a-In–Ga–Zn–O with cation ratio In:Ga:Zn = 1:2:1, O atom (bonded to 1 In, 1 Ga and 1 Zn at 1.92 to 2.05 Å), melt-quench model no. 3, without defects by r2SCAN meta-GGA (remark: such values missed their lab check; a learned potential made the glass) → quadrupole coupling C_Q of ¹⁷O 4.05 MHz, field-gradient asymmetry η 0.45